According to r2SCAN, YGe₃ (space group #63) (at p = 4 GPa) has a longest Y bond length in the first coordination shell of 3.201 Å and a ΔV/V of -4.419 %. At the r2SCAN level, Y₄SnTe₄ (space group #12) ((100) biaxial strain, ε = +0.75%) shows a longest Y bond length in the first coordination shell of 3.160 Å and an out-of-plane strain normal to (100) of -0.522 %. At the r2SCAN level, La₇YO₁₂ (space group #6) (at p = 6 GPa) shows a longest Y bond length in the first coordination shell of 2.595 Å and a ΔV/V of -4.584 %. According to r2SCAN, Y5O7 (space group C2/m) (+1.5% uniaxial strain along [010]) has a longest Y bond length in the first coordination shell of 2.528 Å and an average transverse strain of -0.341 %. At the r2SCAN level, Y4SiO8 (space group C2/m) (at 1.5 GPa) shows a longest Y bond length in the first coordination shell of 2.510 Å and a ΔV/V of -1.008 %. According to r2SCAN, Y6C2N (space group C2/m) (-1.5% biaxial strain in the (010) plane) has a longest Y bond length in the first coordination shell of 2.492 Å and an out-of-plane strain normal to (010) of 0.705 %. According to HSE06, Y₂C₃N₆ (space group #12) (uniaxially strained by +2% along [010]) has a longest Y bond length in the first coordination shell of 2.489 Å and an average transverse strain of -0.433 %. At the r2SCAN level, Y₃Ru₂Zn₄ (space group #12) ((001) biaxial strain, ε = +3%) shows a longest Y bond length in the first coordination shell of 3.874 Å and an out-of-plane strain normal to (001) of -2.987 %. According to r2SCAN, La₃Y₂LuO₉ (space group #156) ((101̄0) biaxial strain, ε = -1.5%) (remark: doubtful: the result may have an error that comes from the set-up or the analysis) has a longest Y bond length in the first coordination shell of 2.650 Å. According to r2SCAN, YAlGeO₅ (space group #55) ((010) biaxial strain, ε = +3%) has a longest Y bond length in the first coordination shell of 2.618 Å and an out-of-plane strain normal to (010) of -1.991 %. According to r2SCAN, Y₆Ir₃CoNi₂Zn₃ (space group #44) (uniaxially strained by -2.25% along [001]) has a longest Y bond length in the first coordination shell of 3.544 Å. According to r2SCAN, SrYMg₄Pt₂ (space group #38) (uniaxially strained by -2% along [100]) has a longest Y bond length in the first coordination shell of 3.497 Å and an average transverse strain of 0.600 %. According to r2SCAN, Y₃Ir (space group #63) (at p = 2 GPa) has a longest Y bond length in the first coordination shell of 2.890 Å and a ΔV/V of -3.249 %. According to HSE06, Y₂SnTe₄ (space group #8) (at p = 0.5 GPa) has a longest Y bond length in the first coordination shell of 3.154 Å and a ΔV/V of -1.514 %. According to r2SCAN, Na₄Y₂ScInS₈ (space group #12) ((100) biaxial strain, ε = +2%) has a longest Y bond length in the first coordination shell of 2.760 Å and an out-of-plane strain normal to (100) of -1.005 %. According to r2SCAN, YCrO3 (space group Pnma) (+1.6% uniaxial strain along [100]) (remark: not the ground state) has a longest Y bond length in the first coordination shell of 2.639 Å and an average transverse strain of -0.530 %. At the r2SCAN level, YNiAl₃ (space group #62) shows a longest Y bond length in the first coordination shell of 3.331 Å. According to r2SCAN, YScTaNbO8 (space group P2) (+2% uniaxial strain along [100]) has a longest Y bond length in the first coordination shell of 2.378 Å and an average transverse strain of -1.016 %. At the r2SCAN level, YCu₂BiO₂Se₂ (space group #35) (at p = 10 GPa) shows a longest Y bond length in the first coordination shell of 2.247 Å and a ΔV/V of -8.809 %. According to HSE06, YAuOS (space group #67) ((001) biaxial strain, ε = +1%) has a longest Y bond length in the first coordination shell of 2.258 Å and an out-of-plane strain normal to (001) of -0.976 %. At the r2SCAN level, Y₈Te₃ (space group #12) ((100) biaxial strain, ε = +1%) shows a longest Y bond length in the first coordination shell of 4.157 Å and an out-of-plane strain normal to (100) of -0.681 %. According to PBEsol, Y₂Ir₂Co (space group #71) has a longest Y bond length in the first coordination shell of 3.514 Å. According to r2SCAN, YNiCu (space group Pmma) (+1% biaxial strain in the (100) plane) has a longest Y bond length in the first coordination shell of 3.172 Å and an out-of-plane strain normal to (100) of -1.203 %. According to r2SCAN, Y₅Nb₂O₁₂ (space group #12) ((001) biaxial strain, ε = +1%) has a longest Y bond length in the first coordination shell of 2.445 Å and an out-of-plane strain normal to (001) of -0.818 %. At the r2SCAN level, Y₄Co₂Sn₅ (space group #12) ((010) biaxial strain, ε = -1%) shows a longest Y bond length in the first coordination shell of 3.906 Å and an out-of-plane strain normal to (010) of 0.812 %. At the r2SCAN level, YScSe₂O₆F₂ (space group #6) ((010) biaxial strain, ε = +0.8%) shows a longest Y bond length in the first coordination shell of 2.366 Å and an out-of-plane strain normal to (010) of -0.242 %. At the HSE06 level, YHfNO₂ (space group #24) (at p = 5 GPa) shows a longest Y bond length in the first coordination shell of 2.350 Å and a ΔV/V of -2.414 %. According to r2SCAN, Y6Ag4AlGa (space group C2/m) (+2.4% biaxial strain in the (010) plane) has a longest Y bond length in the first coordination shell of 3.809 Å and an out-of-plane strain normal to (010) of -2.163 %. According to r2SCAN, Y₄GeBiSe₂ (space group #74) ((001) biaxial strain, ε = -3%) has a longest Y bond length in the first coordination shell of 3.148 Å and an out-of-plane strain normal to (001) of 1.055 %. At the HSE06+D3 level, LiYBr₄ (space group #10) (uniaxially strained by -1% along [010]) shows a longest Y bond length in the first coordination shell of 2.813 Å and an average transverse strain of 0.317 %. According to HSE06, Sr2YBiO2Te3 (space group Cm) (-1.2% biaxial strain in the (001) plane) has a longest Y bond length in the first coordination shell of 2.030 Å and an out-of-plane strain normal to (001) of 0.612 %. At the PBEsol level, SmYCo (space group #71) ((100) biaxial strain, ε = -1%) (remark: doubtful) shows a longest Y bond length in the first coordination shell of 2.754 Å and an out-of-plane strain normal to (100) of 0.693 %.